Calculated properties

According to DFT-r2SCAN, rhombohedral Sc₃ZrGe₃ (R3c, #161) has a formation energy from the elements of -0.88 eV per atom.
At the r2SCAN+rVV10 level, orthorhombic TmAl (Cmcm, #63) shows a formation energy from the elements of -0.44 eV per atom.
At the DFT-r2SCAN level, monoclinic Hf₂Ti₃C₄ (C2/m, #12) shows a formation energy from the elements of -0.94 eV per atom.
At the DFT-HSE06 level, Ca3NF3 (Pm-3m) shows a formation energy from the elements of -2.91 eV per atom.
According to DFT-r2SCAN, monoclinic Cr₇Se₈ (C2/m, #12) has a formation energy from the elements of -0.76 eV per atom.
According to r2SCAN+rVV10, orthorhombic CsI₅ (Cmcm, #63) has a formation energy from the elements of -0.61 eV per atom.
According to r2SCAN+rVV10, cubic HgIn₄Te₃ (P4̄3m, #215) has a formation energy from the elements of -0.21 eV per atom.
According to DFT-r2SCAN, orthorhombic SrAu₂SnS₄ (I222, #23) has a formation energy from the elements of -0.82 eV per atom.
At the DFT-r2SCAN level, rhombohedral Mg₂Ni₃P (R3̄m, #166) shows a formation energy from the elements of -0.48 eV per atom.
According to DFT-r2SCAN, tetragonal BaZnBi₂ (I4/mmm, #139) has a formation energy from the elements of -0.61 eV per atom.
According to DFT-r2SCAN, cubic HfMoBe₄ (F4̄3m, #216) has a formation energy from the elements of -0.20 eV per atom.
At the r2SCAN+U level, tetragonal CsCuF₄ (I4/mcm, #140) shows a formation energy from the elements of -2.08 eV per atom.
At the B3LYP level, Ga3Al8BiP12 (P1) shows a formation energy from the elements of -0.70 eV per atom.
At the r2SCAN+rVV10 level, PbTiO4 (I41/a) shows a formation energy from the elements of -2.12 eV per atom.
At the DFT-r2SCAN level, hexagonal Nb₃₆ZnGa₁₇C₁₈ (P6̄m2, #187) shows a formation energy from the elements of -0.60 eV per atom.
According to DFT-r2SCAN, orthorhombic Ba₂Sc₂O₅ (Ima2, #46) has a formation energy from the elements of -3.41 eV per atom.
According to DFT-PBEsol, orthorhombic Ti₄BN₂ (Cmcm, #63) has a formation energy from the elements of -1.42 eV per atom.
At the DFT-r2SCAN level, monoclinic CaFe₅As₃ (P2₁/m, #11) shows a formation energy from the elements of -0.32 eV per atom.
According to DFT-r2SCAN, tetragonal Pd₅CdS (P4/mmm, #123) has a formation energy from the elements of -0.33 eV per atom.
At the DFT-r2SCAN level, orthorhombic NbNiAl (Amm2, #38) shows a formation energy from the elements of -0.47 eV per atom.
At the DFT-HSE06 level, triclinic BaSrLaBiO₆ (P1̄, #2) shows a formation energy from the elements of -2.39 eV per atom.
According to DFT-r2SCAN, monoclinic Ag₂Al₂Se₃S (C2, #5) has a formation energy from the elements of -0.78 eV per atom.
According to DFT-r2SCAN, tetragonal ZrTi₂Co₃ (P4/mmm, #123) has a formation energy from the elements of -0.35 eV per atom.
At the DFT-r2SCAN level, cubic LaCu₃Ga₄O₁₂ (Im3̄, #204) shows a formation energy from the elements of -1.75 eV per atom.
According to DFT-r2SCAN, HfTa2 (P63/mmc) has a formation energy from the elements of 0.06 eV per atom.
At the DFT-r2SCAN level, triclinic Zn₁₅PdO₁₂S₄ (P1, #1) shows a formation energy from the elements of -1.30 eV per atom.
At the DFT-HSE06 level, orthorhombic Pb₁₅MgZr₁₆O₄₈ (Imm2, #44) shows a formation energy from the elements of -2.56 eV per atom.
According to DFT-r2SCAN, tetragonal YBiV₂O₈ (I4̄m2, #119) has a formation energy from the elements of -2.71 eV per atom.
According to r2SCAN+U, orthorhombic Ba₁₆FeSc₇Mo₈O₄₈ (Fmmm, #69) has a formation energy from the elements of -3.05 eV per atom.
According to r2SCAN+D4, Bi2OSe2 (P4/nmm) has a formation energy from the elements of -0.74 eV per atom.
According to HSEsol, monoclinic Ca₂Ti₃O₈ (C2/m, #12) has a formation energy from the elements of -3.36 eV per atom.
At the DFT-HSE06 level, monoclinic Ca₂Sn₃O₈ (C2/m, #12) shows a formation energy from the elements of -2.16 eV per atom.